Calculated properties

Calculations on bis(ethylcyclopentadienyl)ruthenium adsorbed on a full inhibitor layer of benzotriazole (bound by benzotriazole → C6H5N3*; 1.9 per nm²) on bare Ru(0001) surface (lateral cell area: 1.57 nm²) with r2SCAN+rVV10 yield a minimum interatomic distance between H of the adsorbed molecule and Ru of the substrate surface of 2.76 Å, a h(Ru) of the precursor above the uppermost heavy atom of the unperturbed layer of 1.9 Å and a net Bader charge of the adsorbed molecule of -0.02 e.